* Sn(acac)2 adsorbed on hydroxylated α-Al₂O₃(0001), with 15.3 bridging OH per nm², intact molecule, surface coverage 0.73 nm^-2: r2SCAN+rVV10 (remark: not checked against measurements) E_ads (negative for stable adsorption) -1.46 eV
* amorphous InGaZnO4 with 6.9 OH per nm², bis(ethylcyclopentadienyl)ruthenium adsorbed on a full inhibitor layer of butanethiol (bound by BuSH + OH* → C4H9S* + H2O; 5.2 per nm²), 1.16 nm² cell: HSE06-D3(BJ)//r2SCAN+rVV10 (remark: not checked against measurements; one patch of a glass that a learned potential made; the slab has a lower form) molecular adsorption energy (negative if bound) -0.71 eV
* Hf(NMe2)4 adsorbed on a free monolayer of MoS2, intact molecule, surface coverage 0.72 nm^-2: HSE06-D3//r2SCAN+rVV10 (remark: not checked against measurements) E_ads (negative for stable adsorption) -1.08 eV
* bimolecular gas-phase exchange MoOCl₃ + AlH₃ → MoH(O)Cl₂ + AlH₂Cl: r2SCAN-D4//ωB97X-D3(BJ) (remark: not checked against measurements) enthalpy of reaction at 298 K -68.8 kJ/mol
* noncrystalline SiO₂ surface with 4.1 OH per 100 Å², etch step (*O)2SiF2 + CHF3(g) → (*O)SiF3 + *OCHF2 (CHF3 breaking the Si-O back bond; once the site has reacted with 1 HF), Si site with initial bond lengths Si-F 1.57, 1.58 Å and Si-O 1.60, 1.61 Å, breaking the 1.61 Å bond, 1.45 nm² cell: transition-state theory on rev-vdW-DF2//r2SCAN+rVV10 (remark: r2SCAN+rVV10 missed its lab check on barriers; one patch of a glass that a learned potential made; one site of one small amorphous model; the saddle may be that of another motion; the surface is metastable, as it has a lower form) log10(r/s⁻¹) for barrier crossing per vacant site from the gas at 1 Torr and 25 °C -31.7, log10(r/s⁻¹) for barrier crossing per vacant site from the gas at 1 Torr and 250 °C -17.5, log10(r/s⁻¹) for barrier crossing per vacant site from the gas at 1 Torr and 600 °C -9.8, common logarithm of the rate coefficient in s⁻¹ for crossing the barrier from the adsorbed state at 25 °C -26.3, common logarithm of the rate coefficient in s⁻¹ for crossing the barrier from the adsorbed state at 250 °C -10.1, common logarithm of the rate coefficient in s⁻¹ for crossing the barrier from the adsorbed state at 600 °C -1.4
* BMe3 adsorbed on bare Rh(111), intact molecule, surface coverage 1.01 nm^-2: r2SCAN+rVV10 deformation energy of the surface 0.18 eV, adsorbate deformation energy 1.11 eV, interaction term of the adsorption energy, with adsorbate and surface in their deformed geometries -2.33 eV, non-local van der Waals contribution to the adsorption energy -0.59 eV
* monoclinic HfO₂ (P2₁/c, monoclinic), As_{O}, 3-coordinate O site, mean O–Hf bond length 2.08 Å, spin-only moments 0 μB (charge +7) and 1 μB (charge +6): HISS (remark: it has rearranged away from the named sites; one charge is never the lowest (negative U); an unsure charge correction; the carrier changes its orbital on the way; one vibration describes it poorly; the host also self-traps holes; such barriers missed their lab check, and real ones can be far lower) classical hole capture barrier at charge +6 from the configuration coordinate diagram 0.01 eV, Marcus barrier for hole capture in charge state +6 0.01 eV
* gaseous InI3, name: indium triiodide: ωB97X-D3(BJ) Hirshfeld partial charge on indium 0.42 e, Hirshfeld charge on each I atom -0.14 e
* layered hexagonal GaN doped with 41.7 cat% Sc, held flat, epitaxially strained to the (0001) plane of the wurtzite phase at 0% biaxial strain, single Ga₂₈Sc₂₀N₄₈ SQS: r²SCAN (remark: not checked against measurements) total energy difference with respect to the wurtzite-phase film 266.3 meV per formula unit
* isolated neutral Ru–Cs diatomic system, lowest-energy state found, classical scattering from the repulsive branch, as a function of c.m. collision energy: scalar-relativistic MP2 (remark: not checked against measurements) momentum transfer cross-section σ_mt at a collision energy of 100 eV 5.37 Å², momentum transfer cross-section σ_mt at a collision energy of 300 eV 3.53 Å², momentum transfer cross-section σ_mt at a collision energy of 1000 eV 1.99 Å², momentum transfer cross-section σ_mt at a collision energy of 3000 eV 1.08 Å²
* the gas-phase ligand exchange WBr5 + BH3 → WHBr4 + BH2Br: ωB97X-D3(BJ) length of the first reactant's tungsten–bromine bond undergoing reaction 2.39 Å, W–Br Mayer bond order in the first reactant (reacting bond) 1.20, atomic charge of W in the first reactant from Hirshfeld population analysis 0.39 e, R_B–H (reacting bond in reactant 2) 1.20 Å, second-reactant Mayer bond order for the B–H bond that undergoes reaction 0.98, Hirshfeld partial charge on the B atom of the second reactant 0.18 e
* (110) surface of molybdenum with a 2×1 superstructure of oxygen in threefold hollows at half-monolayer coverage, Zr atom (bonded to 3 N and 5 C, and to 2 O of the surface) of intact adsorbed ZrCp(NMe2)3, areal coverage of 0.89 per square nanometer: r2SCAN on r2SCAN+rVV10 geometries (remark: at best metastable, as a reacted form is lower) Bader effective charge of zirconium in the ground state 2.33 e, final-state partial charge on Zr from Bader analysis, including the charge of the core hole 2.06 e, adsorbate's uptake of Bader electrons in response to core ionisation (overstates the charge transfer) 0.96
* gas-phase dissociation Zr(CH2Ph)Cl3 → ZrCl3 + CH2Ph: PBE0-D3(BJ)//ωB97X-D3(BJ) (remark: not checked against measurements) ΔE_diss(0 K) 2.64 eV
* [Ga(H₂O)₆]³⁺(aq) + C₃H₃N₂⁻(aq) ⇌ [Ga(C₃H₄N₂)(OH)(H₂O)₄]²⁺(aq) + H₂O, ligand, in any protonation state: pyrazole: DLPNO-CCSD(T)/CBS//B3LYP-D4 plus ωB97M-V/SMD solvation with no outer waters (remark: the same calculation in ωB97M-V/SMD missed its lab check; the method's mean absolute error on like measurements is 9.5 log units) lg K for complex formation at 25 °C 26.7
* isolated Cu adatom on Ta(110) with 25% Ag in the top layer: r2SCAN+rVV10 (remark: this method missed its lab check on metal adatoms; the added element's arrangement is assumed) energy of adsorption from the free atom (negative for stable adsorption) -3.881 eV
* decomposition of surface-bound PF₂O to surface-bound PF₂ and oxygen adatom on Pt(111): optB88-vdW//rev-vdW-DF2 (remark: not checked against measurements) reaction energy with each species adsorbed separately 0.86 eV